Compound; Symmetry; System; Functional; Remark; E_surf [J m⁻²]
TiGa intermetallic; I4_1/amd; (001)-oriented surface, 14.4 Å film; HSE; doubtful: it includes the strain energy of another functional's geometry; 1.46
Rh4Zn3Sb (rhodium zinc antimonide); I4/mmm; (100)-oriented surface, 8.6 Å film; r2SCAN+D3(BJ); -; 1.99
MgTiIrGa intermetallic; F-43m; (110)-oriented surface, 6.6 Å film; DFT-LDA; doubtful: it includes the strain energy of another functional's geometry; 2.04
TaSe4; P4/mcc; (110) surface, 12.5 Å film; MACE-MPA-0 (machine-learned potential); -; 0.07